DFT results

| Crystal | Space group | System | Theory | avg. 1NN radial relaxation around the defect (+ outward, − inward) [Å] | Largest host-atom relaxation distance [Å] |
|---|---|---|---|---|---|
| GaIn2SbAs2 | P3m1 | neutral point defect As_Sb, supercell of 24 atoms | DFT (PBE) | -0.117 | 0.139 |